Simulation summary

compound; symmetry; system; theory; remark; result
monoclinic HfO2; P21/c; interstitial Co, in its lowest form at each charge; HSE06; "the supercell may bias an open shell's anisotropy; not checked against measurements"; "strain derivative of the defect formation energy, dE_f/dε, for biaxial tension in the (001) plane, q = +3, EF at the VBM -100 meV/%; slope of defect formation energy vs. tensile strain, uniaxial stress along [100], charge +3, Fermi level at the valence band edge -1 meV/%"
monoclinic ZrO₂; P2₁/c, monoclinic; iron incorporated on the zirconium sublattice, lowest-energy structure taken separately for each charge; r²SCAN; "the spin is unsure; the supercell may bias an open shell's anisotropy; not checked against measurements"; "strain derivative of the formation energy in charge state 0 under tensile biaxial strain in the (001) plane 115 meV/%; formation energy change per unit tensile strain under [100] uniaxial stress, defect charge 0 17 meV/%"
MgO; Fm-3m; Cr on Mg's site, in its lowest form at each charge; r²SCAN; "the supercell may bias an open shell's anisotropy; not checked against measurements"; "strain derivative of the defect formation energy, dE_f/dε, for biaxial tension in the (001) plane, q = +1, EF at the VBM 11 meV/%; slope of defect formation energy vs. tensile strain, uniaxial stress along [110], charge +1, Fermi level at the valence band edge 5 meV/%"
alpha-quartz SiO₂; P3₂21, trigonal; pair made of nitrogen incorporated on the oxygen sublattice and an interstitial fluorine atom, lowest-energy structure taken separately for each charge; HSE06; "the supercell may bias an open shell's anisotropy; not checked against measurements"; "strain derivative of the defect formation energy, dE_f/dε, for biaxial tension in the (001) plane, q = +1, EF at the VBM -31 meV/%; lowest slope of formation energy vs. tensile strain among defect orientations, uniaxial stress along [100], charge +1, Fermi level at the valence band maximum -20 meV/%; max. dE_f/dε over orientations (uniaxial stress ∥ [100], tensile ε > 0, q = +1, EF = E_VBM) -7 meV/%"
indium gallium zinc oxide InGaZnO₄; P2/m, monoclinic; pair made of fluorine incorporated on the oxygen sublattice and lithium incorporated on the zinc sublattice, chemically ordered cations, lowest-energy relaxed structure in each charge state; HSEsol; "the supercell may bias an open shell's anisotropy; not checked against measurements"; "strain derivative of the defect formation energy, dE_f/dε, for biaxial tension in the (001) plane, q = +1, EF at the VBM -19 meV/%; slope of defect formation energy vs. tensile strain, uniaxial stress along [100], charge +1, Fermi level at the valence band edge -12 meV/%"
hafnium zirconium oxide HfZrO₄; Pc, monoclinic; pair made of titanium incorporated on the hafnium sublattice and an interstitial hydrogen atom, ordered alloy, lowest-energy configuration for each charge state; r²SCAN; "the supercell may bias an open shell's anisotropy; not checked against measurements"; "strain derivative of the defect formation energy, dE_f/dε, for biaxial tension in the (001) plane, q = -2, EF at the VBM -1 meV/%; slope of defect formation energy vs. tensile strain, uniaxial stress along [100], charge -2, Fermi level at the valence band edge 67 meV/%"
alpha-Al2O3; R-3c; interstitial Mo, in its lowest form at each charge; HSE06; "the supercell may bias an open shell's anisotropy; not checked against measurements"; "strain derivative of the defect formation energy, dE_f/dε, for biaxial tension in the (001) plane, q = +1, EF at the VBM -331 meV/%; lowest slope of formation energy vs. tensile strain among defect orientations, uniaxial stress along [100], charge +1, Fermi level at the valence band maximum -128 meV/%; max. dE_f/dε over orientations (uniaxial stress ∥ [100], tensile ε > 0, q = +1, EF = E_VBM) -106 meV/%"
bixbyite In₂O₃; -; pair made of nitrogen incorporated on the oxygen sublattice and an indium vacancy, lowest-energy structure taken separately for each charge; HSE06; "the supercell may bias an open shell's anisotropy; not checked against measurements"; "minimum dE_f/dε over defect orientations for biaxial tensile strain in the (001) plane, charge state 0 -81 meV/%; max. slope of formation energy vs. (001) biaxial tensile strain across orientational variants of the defect, charge 0 11 meV/%; dE_f/dε for uniaxial stress ∥ [110] (ε > 0 in tension, q = 0, min. over orientations) -50 meV/%; maximum ∂E_form/∂ε over orientations, uniaxial tension along [110] with lateral relaxation, charge state 0 57 meV/%"
beta-Si₃N₄; -; pair made of carbon incorporated on the nitrogen sublattice and a nitrogen vacancy, lowest-energy structure taken separately for each charge; r²SCAN; "the supercell may bias an open shell's anisotropy; not checked against measurements"; "strain derivative of the defect formation energy, dE_f/dε, for biaxial tension in the (001) plane, q = -1, EF at the VBM 4 meV/%; lowest slope of formation energy vs. tensile strain among defect orientations, uniaxial stress along [100], charge -1, Fermi level at the valence band maximum -115 meV/%; max. dE_f/dε over orientations (uniaxial stress ∥ [100], tensile ε > 0, q = -1, EF = E_VBM) 107 meV/%"
β-Ga₂O₃; C2/m, monoclinic; mercury incorporated on the gallium sublattice, lowest-energy structure taken separately for each charge; HSE06; "the supercell may bias an open shell's anisotropy; not checked against measurements"; "strain derivative of the formation energy in charge state 0 under tensile biaxial strain in the (001) plane -194 meV/%; formation energy change per unit tensile strain under [100] uniaxial stress, defect charge 0 -17 meV/%"